First-principles data

| compound | symmetry | system | theory | remark | result | experiment |
|---|---|---|---|---|---|---|
| Br6 H1 Os1 | C2/m | at p = 2 GPa | PBEsol+SOC | - | magnetic moment 0.00 μB per atom | - |
| ordered GaTe0.5Se0.5 | R-3m | applied [11-20]–[1-100] shear of +3% | DFT-PBEsol | doubtful: the differences between the cells may be largely numerical noise or rounding | Drude plasma energy (mean over directions) 7.387 eV; resistivity times mean free path, ρλ (mean over directions) 10.04 10⁻¹⁶ Ω m² | - |
| seleninyl fluoride | P1 | at p = 2 GPa | HSE06+D3(BJ) | - | lowest optical phonon at the zone centre (negative if imaginary) 119.3 cm⁻¹ | - |
| Ag2 Mg1 S4 Sn1 | P-42m | - | r²SCANh | - | calculated smallest direct gap 1.544 eV | - |
| Ca1 Si1 Zn1 | C2/m | in the CaZnAl lattice | DFT-r2SCAN | - | density of states within about 0.2 eV of the Fermi level 0.258 states/eV per atom; Drude plasma energy (mean over directions) 2.747 eV; resistivity times mean free path, ρλ (mean over directions) 35.71 10⁻¹⁶ Ω m² | - |
| As1 N3 Nb2 Ta2 | Pmm2 | biaxial ε_∥ = +1.6%, (001) plane | MACE-MPA-0 (machine-learned potential) | doubtful: it relaxed to a cell whose proportions differ from the given one's by over 8% | energy relative to the unstrained cell 7.260 meV/atom; mean in-plane stress, positive in tension 5.587 GPa | - |
| Cu1 Ga2 Rh1 | I-4m2 | - | DFT-r2SCAN | - | volume 13.4 Å³ per atom | - |
| Pt1 Sn1 Sr1 | P4/nmm | - | DFT-HSE06 | - | lowest optical phonon at the zone centre (negative if imaginary) -43.68 cm⁻¹ | - |
| Au6 Ga1 Hf3 Zn2 | Immm | - | OFR2 | doubtful: it includes the strain energy of another functional's geometry | formation energy -0.44 eV per atom | - |
| Cs1 O2 Sc1 | R-3m | - | DFT-r2SCAN | - | formation energy -2.83 eV per atom | - |
| RbBa2TaO5 | Immm | - | SevenNet-l3i5 (machine-learned potential) | - | volume 18.5 Å³ per atom | - |
| Cs1 In1 O8 W2 | P-3m1 | biaxial ε_∥ = -1%, (10-10) plane | SevenNet-l3i5 (machine-learned potential) | - | energy relative to the unstrained cell 0.406 meV/atom; mean in-plane stress, positive in tension -0.359 GPa | - |
| wurtzite magnesium telluride | P6_3mc | +1.5% biaxial strain parallel to (0001), zero out-of-plane strain | PET-OMAD-S+D3(BJ) (machine-learned potential) | - | energy relative to the unstrained cell 3.679 meV/atom; mean in-plane stress, positive in tension 1.218 GPa | - |
| Lu2 S4 Sr1 | Fd-3m | - | SOGGA | - | calculated smallest direct gap 2.480 eV | - |
| S1 Te2 Zn3 | Imm2 | - | DFT-PBEsol | doubtful | hole mass (harmonic mean over directions) 0.214 m_e | - |
| Fe1 Hf1 In1 Ir1 | F-43m | - | OFR2 | - | density of states within about 0.2 eV of the Fermi level 0.216 states/eV per atom; mean Fermi velocity 2.303 10⁵ m/s | - |
| ordered LiMg0.5Cd0.5 | Fm-3m | - | PET-OMAD-S (machine-learned potential) | - | formation energy -0.18 eV per atom | - |
| Mo1 O12 Y6 | R-3 | ε_[11-20] = +1.5%, uniaxial | r²SCAN+D3(BJ) | - | calculated band gap 2.64 eV | - |
| Cu1 Sc1 Si1 | P6_3/mmc | - | PET-MAD-S 1.6 (machine-learned potential) | - | shear modulus (Hill average) 63.95 GPa; Young's modulus (Hill average) 158.4 GPa; elastic constant C11 232.0 GPa; elastic constant C12 76.79 GPa; elastic constant C13 67.29 GPa; elastic constant C33 102.3 GPa | - |
| Ir1 Ta1 | Pnma | - | OFR2 | - | density of states within about 0.2 eV of the Fermi level 0.451 states/eV per atom | - |
| Hf2 S1 Se5 Zr1 | Cm | biaxial ε_∥ = -1%, (001) plane | rVV10 | without LO-TO splitting | highest zone-center phonon 284 cm⁻¹ | - |
| Br2 Cl2 Cs2 Pt1 | Pmm2 | - | HISS | - | calculated smallest direct gap 4.131 eV; shear modulus (Hill average) 5.82 GPa; Young's modulus (Hill average) 14.55 GPa; Poisson's ratio (Hill average) 0.251; longitudinal speed of sound in a polycrystal 2.067 km/s; transverse speed of sound in a polycrystal 1.192 km/s | - |
| 1T-hafnium diselenide | P-3m1 | ε_[11-20] = -1%, uniaxial | r²SCAN+D3(BJ) | - | mean transverse strain 0.183 % | - |
| CuSiAsS | R3m | - | DFT-r2SCAN | - | hole mass (harmonic mean over directions) 0.381 m_e | - |
| Ge2 Ir1 Mg4 Rh1 | P-6m2 | - | optB88-vdW | - | calculated band gap 0.00 eV | - |
| SrCu4Ag | F-43m | - | DFT-HSE06 | doubtful: it includes the strain energy of another functional's geometry | formation energy -0.01 eV per atom | - |
| As1 Co4 P3 S3 Se1 | R3 | - | GW (G₀W₀@HSE06) | - | calculated band gap 2.39 eV | - |
| Al5 Cu1 | C2/m | - | DFT-HSE06 | doubtful: it includes the strain energy of another functional's geometry | formation energy -0.03 eV per atom | - |
| Au4 Sc1 Sn1 | P6/mmm | - | PET-OMat-S (machine-learned potential) | - | formation energy -0.39 eV per atom | - |
| La4 O4 S1 Te1 | Cmmm | - | DFT-HSE06 | - | calculated band gap 3.27 eV | - |
| Ruddlesden-Popper Sr3Fe2O6 | I4/mmm | +1.5% shear strain between [001] and [110] | PET-OMat-S (machine-learned potential) | not the ground state | lowest optical phonon at the zone centre (negative if imaginary) 78.84 cm⁻¹ | - |
| hexagonal gallium phosphide | - | biaxial ε_∥ = +0.75%, (10-10) plane | r²SCAN+D3(BJ)-ATM | - | static dielectric constant 11.1 | unstrained GaP (cubic, F-43m): static permittivity = 11.1 |